Computed values

crystal & space group & system & theory & remark & result \\
\hline
monoclinic HfO2 & P21/c & La on Hf's site next to interstitial H, charge -2, C1 symmetry, local vibrational mode: the 2nd highest of 3 & PBEsol at r2SCAN's lattice & - & vibrational wavenumber in the harmonic approximation using a cell with 96 sites and a single k point 1223 cm^-1 \\
hydroxylated β-Ga$_{2}$O$_{3}$(010) (5.8 terminal OH/nm², 5.8 bridging OH/nm²) & - & Ga atom (in C2H5Ga; bonded to C, and to 4 O of the surface) of the adsorbed product of the step O-H* + O-GaEt2* → (O)2GaEt* + C2H6 (earlier: GaEt3 binds at O-H and loses Et as C2H6), surface coverage 0.73 nm⁻² & r2SCAN on r2SCAN+rVV10 geometries & the product may have lower forms & Bader atomic charge q(Ga) in the electronic ground state 1.71 e; Ga Bader charge (core-hole state, incl. hole charge) 2.04 e; Bader electron gain ΔN of the adsorbate in response to core ionization (overestimates the transferred charge) 0.38 \\
clean germanium (001) surface with a 2×1 reconstruction & - & reaction SiH3CH3(g) → SiH2CH3* + H* (dissociative adsorption; SiH2CH3 goes to the P atom and H to the Ge atom) at the two atoms of one dimer (bare Ge and bare P), surface supercell of 2.56 nm² & r2SCAN+rVV10 & - & ZPE(TS) − ZPE(adsorbed state) -0.03 eV; ΔE$_{ZPE}$ of the TS with respect to the separated reactants 0.00 eV; ΔZPE_ads before reaction 0.03 eV; zero-point correction to ΔE$_{rxn}$, from the separated reactants to the product 0.04 eV \\
Cr segregant at the coincidence interface between Mo(110) and β-Si$_{3}$N$_{4}$(0001) & - & one impurity atom per 1.05 nm², near-coincidence match of 15:2 surface cells, in-plane rotation 19.5°, misfit accommodated by straining Si$_{3}$N$_{4}$ 3.6% and 1.5% & RPBE & the same calculation in r2SCAN missed its lab check; an idealized interface, with no sites tried inside the Si3N4; the fracture surfaces are metastable & free-surface minus interface segregation energy per solute atom (Rice-Wang, negative = embrittling), with the solute on the Mo fracture surface 0.35 eV \\
sapphire (aluminum(III) oxide) & - & arsenic replacing aluminum (As$_\text{Al}$), spin magnetic moments of 1 and 0 μB in charge states -1 and -2, respectively & HSE06 hybrid DFT & such values missed their lab check & Franck–Condon shift d$_{FC}$ in charge state -1, from the geometry of charge state -2 1.70 eV; Huang–Rhys factor on the q = -1 potential energy surface, starting from the q = -2 structure 36; ħΩ (charge -1, -1/-2 configuration coordinate) 40 meV; Franck–Condon shift d$_{FC}$ in charge state -2, from the geometry of charge state -1 1.52 eV; Huang–Rhys factor on the q = -2 potential energy surface, starting from the q = -1 structure 34; ħΩ (charge -2, -1/-2 configuration coordinate) 38 meV \\
hydroxylated α-cristobalite SiO$_{2}$(101) (single silanols, 4.9 OH/nm²) & - & reaction Y-O-H* + SiH3(NiPr2) → Y-O-SiH3* + HNiPr2 (next cycle's ligand exchange; following O-H* + YCp3 → O-Y(C5H5)2* + CpH and then O-Y(C5H5)2* + H2O → O-Y(C5H5)(OH)* + CpH and then O-Y(C5H5)(OH)* + H2O → O-Y(OH)2* + CpH; the grafted Y is bonded to three O and one OH of the surface), simulation cell of area 1.63 nm² & HSE06-D3(BJ)//r2SCAN+rVV10 & a surface group had already gained or lost an atom, unlike in the equation; the reference surface relaxed to a lower form; the starting fragment isn't quite the equation's & calculated electronic gap of the thin slab model with its surface states prior to the reaction step 6.53 eV; highest occupied level of the slab relative to the vacuum level before the reaction -7.69 eV; E$_{LUMO}$ − E$_{vac}$ of the slab before reaction -1.17 eV; calculated E$_{gap}$ (thin slab, incl. surface states, TS) 5.02 eV; calculated thin-slab band gap with surface states for the product surface after any gaseous product has desorbed 6.38 eV; highest occupied orbital energy E$_{HOMO}$ of the reacted slab (vacuum level at zero, any gaseous product desorbed) -7.89 eV \\
H/Ru(10$\bar{1}$0) with 17.4 H atoms nm⁻² adsorbed on the originally clean surface & - & removal of one surface atom as Ru(g), cell area 0.92 nm² & RPBE//r2SCAN+rVV10 & not checked against measurements; an upper bound; r2SCAN+rVV10's magnetism here may be an artefact & ΔE$_{removal}$ at the most favorable site found, with any ligands drawn from the surface 6.99 eV \\
TaSi$_{2}$ (tantalum disilicide) & P6$_{2}$22 & Cl$_\text{i}$ migration, highest saddle point for 3D diffusion, Cl coordinated by 5 Ta and 6 Si, host Si displaced from lattice sites & r2SCAN meta-GGA & - & minimum Cl-Ta distance 2.39 Å; minimum Cl-Si distance 2.69 Å; d(Cl–V_Si) with the vacancy at the nearest ideal Si site 0.35 Å \\
InGaZnO$_{4}$ (indium gallium zinc oxide) & P2/m & lithium replacing zinc (Li$_\text{Zn}$), Cs-symmetry configuration with q = -1, row-wise Ga–Zn order & RPBE at r2SCAN's lattice & - & average distance between the defect Li atom and 4 neighboring O atoms 1.944 Å \\
gas-phase abstraction WH2Cp2 + O → WHCp2 + OH & - & - & PW6B95-D3(BJ)//ωB97X-D3(BJ) & the same calculation in ωB97M-V missed its lab check on transition metals' reaction enthalpies; strong spin-orbit coupling is left out & ΔH$_{r}$(T = 298 K) -120.7 kJ mol⁻¹ \\
Cu/Nb(110), single adatom at a close-packed step & - & - & transition-state theory on RPBE with PBEsol's prefactor & the same calculation in r2SCAN+rVV10 missed its lab check on barriers; the slab's magnetism may be an artefact & k$_{terrace}$ per path for hopping (T = 25 °C) 7.3e+07 s⁻¹; k$_{terrace}$ per path for hopping (T = 100 °C) 5.2e+08 s⁻¹; k$_{terrace}$ per path for hopping (T = 250 °C) 4.9e+09 s⁻¹; k$_{terrace}$ per path for hopping (T = 400 °C) 1.7e+10 s⁻¹ \\
formation of SiH$_{3}$SiH$_{2}$* and H* from Si$_{2}$H$_{6}$* on the Ni/Si-terminated NiSi(111) slab with CH$_{2}$CHCH$_{2}$ preadsorbed at a surface density of 1.7 nm⁻² & - & A = 1.16 nm² & harmonic transition-state theory on optB88-vdW//rev-vdW-DF2 & the same calculation in rev-vdW-DF2 missed its lab check on clean surfaces' barriers; an adsorbed state may be short-lived; it may split as it lands & log10(k$_{f}$/s⁻¹) at 200 °C 9.4; log10(k$_{f}$/s⁻¹) at 300 °C 9.7; log10(k$_{f}$/s⁻¹) at 400 °C 9.9 \\
interstitial H in amorphous In-Ga-Sn-Zn oxide (In:Ga:Sn:Zn = 2:1:1:2) & - & mean across samples & r2SCAN + transition-state theory & a learned potential made the glass; the activation energy is too high, to judge by measurements on In-Ga-Zn oxides & log10 D$_{eff}$ [cm²/s] (T = 100 °C, E$_{F}$ = CBM, trapping at q = -1) -17.8; log10 D$_{eff}$ [cm²/s] (T = 200 °C, E$_{F}$ = CBM, trapping at q = -1) -14.3; log10 D$_{eff}$ [cm²/s] (T = 300 °C, E$_{F}$ = CBM, trapping at q = -1) -12.0; log10 D$_{eff}$ [cm²/s] (T = 400 °C, E$_{F}$ = CBM, trapping at q = -1) -10.5 \\
cubic yttrium sesquioxide & - & complex formed by fluorine replacing oxygen and hafnium replacing yttrium (F$_\text{O}$–Hf$_\text{Y}$), charge -1, spin 1/2, on the Y site with 6 O at a mean 2.28 Å, about C1 symmetry, nucleus: Y with 6 O at 2.24 to 2.39 Å, 3.77 Å from the atom with the most spin & DD-PBE0 on HSE06 geometries & - & net spin within the atom's Voronoi cell 0.146 electrons \\
phosphorus adatom on platinum (100) & - & - & RPBE & not checked against measurements & E$_{b}$ of the adatom relative to the free atom (negative = bound) -5.988 eV \\
ReCoB & Pnma & - & r2SCAN meta-GGA & not checked against measurements; the lattice has imaginary phonons at 295 K in one or more functionals & open-sheet share of the Fermi surface area 38 %; fraction of the total Fermi surface area in closed electron pockets 49 %; relative Fermi surface area of closed hole-like pockets 13 % \\
single H₂O (molecular or dissociated into 2 OH) in a-GaZnO (Ga:Zn = 1:2) & - & at a site beside a void where it rests at charge 0 as two hydroxyls, with O bonded to Zn at 1.98 Å, Zn at 2.00 Å, Zn at 2.11 Å, and O bonded to Zn at 1.89 Å, Zn at 1.94 Å, Zn at 2.22 Å & HSE06 hybrid DFT & a learned potential made the glass; not checked against measurements, and a related check on crystals missed; one site in one model & energy difference ΔE (two hydroxyls minus intact molecule) -0.72 eV \\
wurtzite AlN & P63mc & Mn on Al's site, charge -1, spin 5/2, about C3v symmetry, nucleus: Mn with 4 N at 2.06 to 2.08 Å, part of the defect and with the most spin & DD-PBE0 on HSE06 geometries & transition-metal guests' couplings missed their lab check; the orbital term is left out, and may be large & A$_{iso}$(⁵⁵Mn) -108 MHz; ⁵⁵Mn anisotropic hyperfine coupling b (A∥ = a + 2b) 0.14 MHz \\
reaction WCl6(g) + 3 chd(g) → W(s) + 3 C6H6(g) + 6 HCl(g) & - & chd: 1,3-cyclohexadiene & ωB97M(2) with measured sublimation enthalpies & the same calculation in ωB97M-V missed its lab check & ΔH_298K for the reaction -0.50 eV \\
Zr(NEtMe)4 adsorbed on chlorinated rutile TiO2(110), with 2.6 terminal Cl and 2.6 bridging Cl per nm² & - & associative (non-dissociative) adsorption at 0.44 nm⁻² & r2SCAN+rVV10 & the gap nearly closes, so it's sensitive to the cell and method & energy cost of deforming the surface to its adsorbed geometry 0.71 eV; adsorbate deformation energy 1.02 eV; adsorbate-slab interaction energy, excluding deformation energies -3.46 eV; nonlocal vdW term of the adsorption energy -0.93 eV \\
AuAl2 & Fm-3m & Sn on Al's site & r2SCAN meta-GGA & not checked against measurements & defect formation energy of dissolved Sn, chemical potentials fixed by bulk Sn and bulk Al 0.81 eV \\
F/Au(111) with 20.6 F atoms nm⁻² adsorbed on the originally clean surface & - & removal of one surface atom as AuF3(g), cell area 0.87 nm² & RPBE//r2SCAN+rVV10 & not checked against measurements; a rebuilt layer, which a real surface needn't reach; an upper bound & ΔE$_{removal}$ at the most favorable site found, with any ligands drawn from the surface 1.48 eV \\
additional rhodium atom in the amorphous Zn$_{2}$SiO$_{4}$ matrix & - & q = -1, average of the lowest-energy sites of the cells & r2SCAN meta-GGA & this method missed its lab check; a learned potential made the glass & separation of the rhodium atom from its closest neighbor 2.04 Å \\
cubic boron nitride & - & complex formed by oxygen replacing nitrogen and sulfur replacing nitrogen (O$_\text{N}$–S$_\text{N}$), minimum-energy configuration at every charge state & HSE06 hybrid DFT & not checked against measurements & change in defect formation energy at -1.5% volumetric strain under hydrostatic deformation, charge state 0 490 meV; change in defect formation energy at +1.5% volumetric strain under hydrostatic deformation, charge state 0 -483 meV; ΔE$_{f}$ at -2% biaxial strain in the (001) plane, lowest-energy defect orientation, q = 0 594 meV; ΔE$_{f}$ at +2% biaxial strain in the (001) plane, lowest-energy defect orientation, q = 0 -1199 meV; change in defect formation energy at -1% strain under uniaxial stress along [110] for charge state 0, most favorable orientation 134 meV; change in defect formation energy at +1% strain under uniaxial stress along [110] for charge state 0, most favorable orientation -454 meV \\
polar orthorhombic (Pca21) HfO2 with In on 6.25% of the cation sites and compensating vacancies on 1.56% of the O sites & - & clamped to the polar phase's (111) plane at +2% biaxial strain, in its own lowest orientation, one quasi-random Hf30In2O63 cell & r2SCAN meta-GGA & not checked against measurements & shortest axis of the pseudocubic unit cell 5.081 Å; second-longest pseudocubic lattice parameter 5.102 Å; longest cell edge in the pseudocubic setting 5.304 Å \\
hydroxylated bixbyite In$_{2}$O$_{3}$(111) surface with a bridging OH density of 3.4 nm⁻² & - & reaction O-H* + GaMe3 → O-GaMe2* + CH4 (first ligand exchange), surface supercell of 1.78 nm² & transition-state theory on HSE06-D3(BJ)//r2SCAN+rVV10 & r2SCAN+rVV10 missed its lab check on barriers; a higher saddle may lie on the way & log10 of the rate coefficient in s⁻¹ for crossing the barrier out of the adsorbed state at 100 °C 0.2; log10 of the rate coefficient in s⁻¹ for crossing the barrier out of the adsorbed state at 200 °C 2.9; log10 of the rate coefficient in s⁻¹ for crossing the barrier out of the adsorbed state at 300 °C 4.6; log10 of the rate coefficient in s⁻¹ for crossing the barrier out of the adsorbed state at 400 °C 5.9 \\
TaI$_{5}$ on C$_{2}$H$_{5}$-covered, Al-terminated Al$_{3}$Ta(110) (C$_{2}$H$_{5}$ coverage 5.0 nm⁻²) & - & A = 1.4 nm² & optB88-vdW//rev-vdW-DF2 & the same calculation in rev-vdW-DF2 missed its lab check on clean surfaces & chemisorption or physisorption energy (negative if bound) -0.89 eV \\
pristine CoSi$_{2}$(111) slab with Si-Co-Si trilayer termination after O adsorption at 3.6 per nm² & - & cell area 1.10 nm² & r2SCAN+rVV10 & a rebuilt layer, which a real surface needn't reach & pre-modification mean Bader charge of surface Si that becomes bonded to 1 added O 0.41 e; post-modification mean Bader charge of surface Si bound to 1 added O 1.16 e; initial mean bond distance to back-bonded Co neighbours, intact bonds, for surface Si that takes up 1 added O 2.264 Å; average backbond length to Co after the modification for surface Si bound to 1 of the added O (intact backbonds only) 2.322 Å \\
Si(100)-2×1 fully terminated by H–Si–Si–H dimers & - & reaction Si-H* + PCl3 → Si-PCl2* + HCl (ligand exchange on a hydrogen-ended surface), simulation cell of area 1.18 nm² & HSE06-D3(BJ)//r2SCAN+rVV10 with a CCSD(T) cluster correction & not checked against measurements; a lower path may exist & E(TS) − E(adsorbed reactants) 2.31 eV; relative energy of the TS (separated reactants = 0) 1.92 eV; backward activation energy from the adsorbed product complex 2.39 eV; overall E$_{a}$ (max. rise from any state to a later state, incl. desorption) 2.31 eV \\
amorphous 4:1:1 indium-gallium-zinc oxide & - & In atom (bonded to 5 O; 3.34 Å from the defect) at interstitial H (charge -1; as a hydroxyl; nearest metals In at 2.5 Å, In at 2.7 Å, In at 2.8 Å, In at 3.2 Å and In at 3.3 Å) & r2SCAN meta-GGA & such values missed their lab check, which had only other elements; a learned potential made the glass; metals trap two of the electrons, and in HSE06 such forms are almost never as stable as charge +1; includes a lasting rearrangement of the glass & ¹¹⁵In NQCC (C_Q) 372 MHz; EFG asymmetry parameter η 0.30 \\
diffusion of the interstitial H along the coincidence interface of tetragonal MoSi2(110) with Si-terminated 3C-SiC(111) & - & coincidence-site match of 4:9 surface cells, θ = 0.1°, SiC strain -2%, -2.3% & GGA-PBEsol & the same calculation in r2SCAN missed its lab check; an idealized interface & segregation energy relative to the same defect in bulk MoSi$_{2}$ (negative = favourable) -1.17 eV \\
GaAs (gallium monoarsenide) & - & complex formed by zinc replacing gallium and an arsenic vacancy (Zn$_\text{Ga}$–V$_\text{As}$), minimum-energy configuration at every charge state & HSE06 hybrid DFT & - & V$_{rel}$ (q = 0) -9.5 Å³; biaxial strain coefficient of the defect formation energy ((001) plane, tensile positive), lowest value over all orientations, charge state 0 21 meV/%; (dE_f/dε_∥)_max over orientations, (001) biaxial strain, tension positive, q = 0 107 meV/%; minimum ∂E$_{form}$/∂ε over orientations, uniaxial tension along [110] with lateral relaxation, charge state 0 2 meV/%; strain sensitivity of the defect formation energy under [110] uniaxial tensile stress, signed maximum over orientations (q = 0) 103 meV/% \\